First-principles data

wurtzite indium nitride, As replacing N | DD-RSH-CAM (remark: an unsure finite-size correction; not converged with the cell's size; this method missed its lab check) | transition level above valence band (+1/0) 0.38 eV | transition level below conduction band (+1/0) 0.30 eV